First-principles data

We ran HSE06 on r2SCAN geometries on the Hf recoil in hafnium oxide (HfO2) (m-phase (baddeleyite), a < b < c, β = 99°, 7 oxygen neighbours, supercell of 192 atoms at 0 K, launched along [-0.6 -0.44 1], 25° from pointing at a bonded neighbour, closest approach of the path line 0.9 Å to the O atom 2.0 Å ahead, single 17.2 eV recoil event) (remark: not checked against measurements) and found that its energy stored in the relaxed damage is 2.85 eV.

When the As recoil in aluminum arsenide (AlAs) (space group #216) (E_recoil = 46.9 eV, single run, T = 0 K, N = 144 atoms, CN = 4 (Al), PKA direction [-0.08 -1 -0.75], 33° off the PKA→Al bond vector, impact parameter b = 0.6 Å to As 4.0 Å ahead) is calculated with PBEsol on r2SCAN geometries (remark: not checked against measurements), the energy stored in the relaxed damage is 10.82 eV.